Calculated properties

We ran r2SCAN on NbNiRuCu in Pmmm and found that its elastic constant (C44) is 132 GPa, its elastic constant (C55) is 132 GPa and its elastic constant (C66) is 136 GPa.
We ran r2SCAN on rhombohedral Li4AgNp3Se8 in R-3m and found that its net magnetic moment is 0.6 μB/atom.
When rhombohedral LaScPt2 in R-3m is calculated with r2SCAN, the nearest neighbours (Sc–Pt) is 2.73 Å and the nearest neighbours (La–Pt) is 3.16 Å.
We ran r²SCAN+rVV10 on trigonal SrInPuCl6 in P-31c and found that its magnetisation is 0.20 T.
When La3Fe2N6 in I4/mmm is calculated with r2SCAN, the volume is 13 Å³/atom.
When orthorhombic ScZrPtZn in Pmmm is calculated with r2SCAN, the resistivity times mean free path along worst axis is 18.7 ×10⁻¹⁶ Ω m².
We ran HSE06 on triclinic C13H11ClN2O7 in P-1 and found that its computed least direct gap is 3.77 eV and its computed band gap with spin-orbit coupling is 3.72 eV.
When SrAu2Ga5 in C2/m is calculated with r2SCAN, the permittivity at 633 nm (ε1) is -10 and the permittivity at 633 nm (ε2) is 30.